Simulation summary

formula & space group & system & expt. & functional & remark & result \\
\hline
hexagonal MgCu2Sn intermetallic & P63/mmc & - & - & DFT-r2SCAN & - & crystallographic density D_x 6.89 g/cm3; formation energy with respect to competing phases 99 meV per atom; E_coh 3.24 eV/atom; density of states at the Fermi level 0.20 per eV per atom \\
orthorhombic rubidium indium bromide (RbInBr2) & Pnma & - & - & r²SCAN+rVV10 & - & atomic volume 36 Å³/atom \\
tetragonal magnesium zinc vanadium oxide (Mg6ZnVO8) & P4/mmm & - & - & r²SCAN+U & - & calculated E_gap 1.5 eV \\
monoclinic KGeTaO5 & C2/c & - & - & DFT-r2SCAN & - & magnetic moment per atom 0.0 μ_B/atom \\
orthorhombic platinum titanium oxide (Pt2TiO6) & Pbcn & (310) face & - & r²SCAN+U & - & γ_surf 1.4 J/m² \\
wurtzite mercuric sulfide & - & - & HgS (cinnabar): bulk modulus 19.4 GPa (isothermal, powder XRD) & r²SCAN+rVV10 & - & bulk elastic modulus 62 GPa \\
Nb2H3 & Fdd2 & - & - & DFT-r2SCAN & - & magnetic moment per atom 0.0 μ_B/atom \\
tetragonal tantalum niobium boride (TaNb2B2) & P4/mbm & start: r²SCAN & - & G0W0 from r²SCAN & - & τ_e at 2 eV (G₀W₀) 16.7 fs; inelastic mean free path (IMFP) of 2 eV electrons from G₀W₀ 9.0 nm; quasihole lifetime at 2 eV from one-shot GW 9.5 fs; inelastic scattering length of holes at 2 eV in the G0W0 approximation 2.5 nm; inelastic mean free path (IMFP) of 5 eV electrons from G₀W₀ 0.9 nm \\
cubic niobium boride (NbB12) & Fm-3m & - & - & DFT-r2SCAN & - & atomic volume 8 Å³/atom \\
cubic beryllium tungsten nitride (Be3WN4) & P-43m & (211) face & - & DFT-r2SCAN & may be polar & γ_surf 2.5 J/m² \\
orthorhombic barium osmium silicide (BaOs2Si2) & Fddd & gap: HSE06, wavelength: 193, period: 100, width: 30, height: 150 & - & r²SCAN, with independent particles & - & index of refraction of the film at 193 nm 2.09; imaginary refractive index k of the film at 193 nm 1.91 \\
hexagonal Mg7In4 intermetallic & P-6m2 & - & - & DFT-r2SCAN & - & heat of formation -0.1 eV/atom \\